Computed values

r2SCAN+rVV10 run on PaNBr (space group R-3m) finished: me* = 9.40 m_e